Computed values

With PET-OMat-S (machine-learned potential), we obtain for CrCo₃ [R-3m] a lowest zone-centre optic mode frequency (negative when imaginary) of 104.7 1/cm.
Calculations on La₂CoTi₃O₁₀ [I-4m2] with PBE+U yield a calculated k-mesh bandgap (can be wider than the actual bandgap, values under 0.1 eV given as 0) of 1.90 eV.
Calculations on Hf₂Ti₇ [Amm2] (uniaxially strained by +2% along [100]) with SCAN yield a mean density of states in a window of roughly ±0.2 eV centred on EF of 0.839 states/eV per atom.
Calculations on YAl₃Te₄ [I422] with r2SCAN+rVV10 yield a calculated band gap Eg of 0.00 eV.
Calculations on ordered CsNbI₁.₅Br₁.₅ [Amm2] ((001) plane strained biaxially by -1%) with HSE06@PBE yield a calculated band gap Eg of 1.44 eV.
Calculations on Sc2In2AlN5 [I4mm] (+2.4% uniaxial strain along [001], other dimensions held) with DFT (PBE) yield a strain-induced change in total energy of 4.656 meV atom⁻¹ and a uniaxial normal stress (compression negative) of 5.306 GPa.
With DFT-LDA, we obtain for Pd₃Zn₃Al₂ [Pmm2] (at p = 6 GPa) a N(EF) of 0.284 states/eV per atom.
Calculations on ordered Ge₂.₅Si₀.₅N₄ [F-43m] with DFT (PBE) yield a hole eff. mass (directional harmonic avg.) of 0.704 m_e, an arithmetic mean of the Voigt and Reuss shear moduli of 171.9 GPa, an E_Hill of 412.1 GPa, an elastic modulus C11 of 378.4 GPa and an elastic modulus C12 of 152.8 GPa.
Calculations on Sn₃ZnO₄ [R3m] with DFT-LDA yield an E_f of -1.37 eV/atom.
With PET-OMAD-S (machine-learned potential), we obtain for Si₂CGe [P-4m2] a V/N of 15.0 Å³/atom.
With DFT (PBE), we obtain for RhCo6Ni5 [P3m1] a D_calc of 9.205 g/cm^3, a ⟨dNN⟩ of 2.472 Å, a unit cell dimension a of 2.531 Å, a c-axis lattice parameter of 24.38 Å and an average Rh-site bond length (12 nearest neighbors) of 2.575 Å.
Calculations on a free-standing 2D crystal of WSSe (strained -1.6% along both in-plane axes) with r2SCAN meta-GGA (remark: without LO-TO splitting) yield a highest phonon wavenumber at q = 0 (without LO–TO splitting) of 426 1/cm.
Calculations on Pb₅CdS₄Se₂ [Amm2] with rev-vdW-DF2 yield a unit cell dimension a of 4.333 Å, a b of 4.126 Å, a c-axis lattice parameter of 35.15 Å, a D_calc of 7.582 g/cm^3 and a ⟨dNN⟩ of 2.745 Å.
Calculations on CdSn₃S₃Te [Pmm2] with DFT (PBEsol) yield an E_f of -0.38 eV/atom.
With r2SCAN meta-GGA, we obtain for ordered EuS₀.₅Te₀.₅ [P4/mmm] a mean magnitude of the group velocity on the Fermi surface of 1.345 10⁵ m/s and a maximum spin magnetic moment on a single atom of 6.549 μB.
With MACE-MPA-0 (machine-learned potential), we obtain for YHF [F-43m] (at p = 8 GPa) (remark: without LO-TO splitting) a highest phonon wavenumber at q = 0 (without LO–TO splitting) of 947 1/cm.